Computed values

[PET-OMat-S (machine-learned potential)] Al2 Ru3 Ta1 (P4/mmm): lowest optical phonon at the zone centre (negative if imaginary) = 92.81 cm⁻¹
[SevenNet-l3i5 (machine-learned potential)] Al6 W1 Zr1 (P4/mmm): lowest optical phonon at the zone centre (negative if imaginary) = 100.6 cm⁻¹
[GGA-PBEsol] C2 Ge1 W1 (P-4m2): lowest optical phonon at the zone centre (negative if imaginary) = 134.6 cm⁻¹
[GGA-PBEsol] hexagonal diamond Si (P63/mmc), at 8 GPa: lowest optical phonon at the zone centre (negative if imaginary) = 68.08 cm⁻¹
[GGA-PBEsol] tetragonal TlInSe2: lowest optical phonon at the zone centre (negative if imaginary) = 18.64 cm⁻¹
[rigid-ion Morse (force field)] antifluorite Li2O, +2.25% shear strain between [001] and [110]: lowest optical phonon at the zone centre (negative if imaginary) = 480.8 cm⁻¹
[revPBE] cubic Li2S, +4.5% shear strain between [110] and [001]: lowest optical phonon at the zone centre (negative if imaginary) = 288.8 cm⁻¹
[GGA-PBE] Nb2 Ta1 W1 (F-43m): lowest optical phonon at the zone centre (negative if imaginary) = 159.8 cm⁻¹